LAK on r²SCAN geometries predicts that a Zn atom (bonded to 4 O at 1.89 to 2.09 Å) in amorphous InGaZnO4 generated with a cooling rate of 3 K/ps (no defects, quench #2) (remark: such values missed their lab check; a learned potential made the glass) has a ⁶⁷Zn quadrupolar coupling constant C_Q of 21.6 MHz.

r²SCAN with semicore states gives a Zn atom (bonded to 4 O at 1.92 to 2.10 Å) in non-crystalline Ga-Zn oxide of metal composition Ga:Zn = 2:1 (no defects, quench #1) (remark: such values missed their lab check; a learned potential made the glass) a ⁶⁷Zn quadrupolar coupling constant C_Q of -26.6 MHz.

LAK on r²SCAN geometries predicts that a Zn atom (bonded to 4 O at 1.88 to 2.24 Å) in amorphous Ga-Zn oxide (Ga:Zn = 1:2) (defect-free, quenched sample 1) (remark: such values missed their lab check; a learned potential made the glass) has a ⁶⁷Zn quadrupolar coupling constant C_Q of 32.0 MHz.

HSE06 on r²SCAN geometries predicts that a Zn atom (bonded to 4 O; 3.36 Å from the defect) at an O vacancy holding two H (charge 0; as two H on metals; the missing O was bonded to 1 Ga and 3 Zn; nearest metals Zn at 2.0 Å, Zn at 2.1 Å, Ga at 2.6 Å, Zn at 2.8 Å and Zn at 3.3 Å) in amorphous mixed oxide of indium, gallium and zinc in the atomic proportions 1:3:6 (remark: such values missed their lab check; a learned potential made the glass) has a ⁶⁷Zn quadrupolar coupling constant C_Q of -44.7 MHz.